r²SCAN run on tetragonal lead titanium oxide [P4mm], point defect Re_Ti (remark: the spin is unsure) finished: number of unpaired electrons (q = +3) = 0.0, number of unpaired electrons (q = +2) = 1, number of unpaired electrons (q = +1) = 2, number of unpaired electrons (q = 0) = 3, local magnetic moment on the Re atom in charge state +2, within its PAW sphere = 0.70 μ_B, local magnetic moment on the Re atom in charge state +1, within its PAW sphere = 1.44 μ_B
r2SCAN+rVV10 run on GaAlSb2 [P-4m2], interstitial Si, an ordered alloy (remark: the spin is unsure; a lower state may be missing) finished: number of unpaired electrons (q = +2) = 0.0, number of unpaired electrons (q = 0) = 0.0, number of unpaired electrons (q = -1) = 1, local magnetic moment on the Si atom in charge state -1, within its PAW sphere = 0.10 μ_B
r²SCAN run on Si2CN4 [Aea2], interstitial Fe (remark: a lower state may be missing) finished: number of unpaired electrons (q = +2) = 4, number of unpaired electrons (q = +1) = 3, number of unpaired electrons (q = 0) = 2, number of unpaired electrons (q = -1) = 3, number of unpaired electrons (q = -2) = 2, number of unpaired electrons (q = -3) = 1
r²SCAN run on zinc-blende GaP [F-43m], Ir on Ga's site (remark: the spin is unsure) finished: number of unpaired electrons (q = +2) = 0.0, number of unpaired electrons (q = +1) = 1, number of unpaired electrons (q = 0) = 0.0, number of unpaired electrons (q = -1) = 1, local magnetic moment on the Ir atom in charge state +1, within its PAW sphere = 0.36 μ_B, local magnetic moment on the Ir atom in charge state -1, within its PAW sphere = 0.39 μ_B